Calculations on Y2NiIn3 (No. 25) with DFT-r2SCAN yield an Y 4d contribution to N(EF) in states per eV per Y atom of 0.77, a Ni 3d contribution to N(EF) in states per eV per Ni atom of 0.60, an In 5s contribution to N(EF) in states per eV per In atom of 0.024 and an In 5p contribution to N(EF) in states per eV per In atom of 0.29.
With DFT-r2SCAN, we obtain for La12Ni6Au (No. 204) a shear modulus of elasticity of 12.3 GPa, a Young's modulus of elasticity of 33.6 GPa, a Poisson ratio (ν) of 0.37, a calculated density of 7.15 g cm⁻³, a K of 42.0 GPa and a universal elastic anisotropy index of 0.16.